1. Co (P6₃/mmc), free-standing (0001) slab, 1.19 nm thick,, 6 atomic layers, with 9.6 N atoms/nm² adsorbed in an ordered layer on the top face: RPBE on rescaled PBEsol geometries (remark: not checked against measurements) surface binding energy per adsorbed N atom with respect to ½ N₂ (negative if favourable, not ZPE-corrected) 0.35 eV